In5GaP4Sb2 (Cm, no. 8), neutral antisite Sb on the In sublattice (site 3 of 5), calculated in a cell of 36 atoms; LDA; calculated HOMO-LUMO gap: 0.090 eV
NbW3Se7Te (P3m1, no. 156), Bi replacing W (site 1 of 3), 1-in-9 replacement; rMS-RPBEl; D(E) averaged from about 0.4 eV below to about 0.4 eV above EF: 0.330 states/eV per atom
Pb2Sn2SeTe3 (R-3m), (10-10) surface, 5.1 Å film; HSE; valence band maximum below the vacuum level: 4.7 eV
Ba2Mg6SiGe2 (Amm2, no. 38); SevenNet-l3i5 (machine-learned potential); transverse sound velocity vt of the polycrystalline aggregate: 2.295 km s⁻¹; Debye temperature (elastic): 254.6 K
InSbSe, Pb replacing Sb (site 2 of 2) in a sheet, 1-in-12 replacement; r²SCAN+rVV10 (remark: doubtful: it includes the strain energy of another functional's geometry); substitution energy E_sub: 1.0 eV
HgZn2SSe2 (Cm, no. 8); PET-MAD-S 1.6 (machine-learned potential); VRH shear modulus G: 24.28 GPa; polycrystalline Young's modulus (Hill): 64.11 GPa; Poisson's ratio (Voigt–Reuss–Hill average): 0.320; isotropic aggregate VP: 3.877 km s⁻¹; transverse sound velocity vt of the polycrystalline aggregate: 1.995 km s⁻¹; Debye temperature (elastic): 231.7 K
PdSnSe2 (R-3m, no. 166), (11-20) slab, 3.9 Å thick; r²SCAN; average nearest-neighbor distance ⟨dNN⟩: 2.524 angstrom; height difference between the highest and lowest nuclei in the film: 2.538 angstrom; minimum nearest-neighbour distance: 2.479 angstrom
W4Te5S3 (Cm, no. 8); r²SCAN+rVV10; bulk modulus: 44 GPa
Cr3Co (Pm-3n, no. 223); SOGGA11; D(E) averaged from about 0.4 eV below to about 0.4 eV above EF: 1.472 states/eV per atom; spin polarization near the Fermi level: -0.11 %; highest spin magnetic moment among all atomic sites: 0.544 μB
Ti5Ru4Ga (P4/mmm, no. 123), neutral Ru vacancy (site 1 of 2), 40 atoms per supercell, pure elements as reference; PET-OMAD-S (machine-learned potential); energy of formation: 2.9 eV
ScPtSn (F-43m), (110) surface, 9.0 Å film; r²SCAN; surface formation energy: 1.3 J m⁻²
Ba2TiNbO6 (P4/mmm, no. 123); GGA-PBEsol; D(E) averaged from about 0.4 eV below to about 0.4 eV above EF: 0.200 states/eV per atom
Ir3Co (P-6m2, no. 187); PBEsol+DMFT; largest local d moment surviving at long times in the paramagnet: 0.857 μB; largest equal-time local magnetic moment of any d shell: 1.704 μB
ScNi2Al3 (P63/mmc, no. 194), neutral Al vacancy (4-fold site), 48 atoms per supercell, pure elements as reference; r²SCAN+rVV10; energy of formation: 1.9 eV
PtS2, sheet; LAK; calculated maximum gap around the Fermi energy: 2.167 eV; calculated HOMO-LUMO gap: 2.167 eV
Cu3AsS4 (P-43m), Mo substituting for As, 1 in 4; r²SCAN+SOC; substitution energy E_sub: -1.5 eV
Mn2CoAl (F-43m), Cd substituting for Mn (next to 4 Co and 4 Mn), 1 in 16; r²SCAN (remark: doubtful: the run may have ended in a false, metastable or unconverged electronic or spin state); cell length a: 5.925 angstrom; average nearest-neighbor distance at the 8-coordinate dopant site: 2.612 angstrom; relative change in mean atomic volume: 0.849 %
NbCoAl (I4mm, no. 107), W replacing Nb, 1-in-9 replacement; r²SCAN; D(E) averaged from about 0.4 eV below to about 0.4 eV above EF: 0.623 states/eV per atom; spin polarization near the Fermi level: -19.57 %; total magnetic moment per cell: 11.24 μB; highest spin magnetic moment among all atomic sites: 1.278 μB
BaCu3InS4 (Ama2, no. 40), Cd replacing In, 1-in-4 replacement; r²SCAN; cell length a: 10.48 angstrom; cell parameter along the b axis: 10.79 angstrom; unit cell dimension c: 6.704 angstrom; average nearest-neighbor distance at the 4-coordinate dopant site: 2.554 angstrom; relative change in mean atomic volume: -0.154 %
stannite Cu2ZnSiTe4 (I-42m, no. 121), Se replacing Cu, 1-in-10 replacement; r²SCAN (remark: doubtful: a label or description may not fit the structure that was computed); average nearest-neighbor distance at the 4-coordinate dopant site: 2.847 angstrom
PbBiVO5 (P-1), neutral Bi vacancy, 32-atom cell; r²SCAN; total magnetic moment per cell: 1 μB; highest spin magnetic moment among all atomic sites: 0.222 μB
Sc2Au2Zn3 (C2/m, no. 12); r²SCAN; cell volume per atom: 18 Å³/atom
Zr6RuIn (R-3, no. 148), (10-10) slab, 4.7 Å thick; GAM; work function Φ: 3.4 eV
InAl3P3Sb (R3m); LDA; calculated E_gap: 0.5 eV